Computed values

## Mo10O30Tl3 (space group C2/m)
DFT (r2SCAN) results
computed band gap: 0.0 eV